## (101) tetragonal MgSrZn surface in P4/nmm, 7.9 Å thick film
DFT (PBEsol) results
calculated band gap E_g: 0.00 eV

## monoclinic B₂Ni₃ in C2/m
PBEsol+DMFT results
calculated band gap E_g: 0.00 eV

## monoclinic GeS₄Sc₅Se in C2/m
HSE12s results
calculated band gap E_g: 0.00 eV

## (100) tetragonal Cs₃FH₂ surface in I4/mmm, 10.8 Å thick film
HSEsol results
calculated band gap E_g: 2.57 eV

## monoclinic INaO₄ in C2/c
revTPSS results
calculated band gap E_g: 2.31 eV

## orthorhombic Rh₂Ta in Cmcm
HISS results
calculated band gap E_g: 0.00 eV

## (110) tetragonal CaSr₃Zn₂ surface in P4/mmm, 5.5 Å thick film
HSE06 hybrid DFT results
calculated band gap E_g: 0.00 eV

## (101) tetragonal Al₄GaY₅ surface in P4/mmm, 10.5 Å thick film
HISS results
calculated band gap E_g: 0.00 eV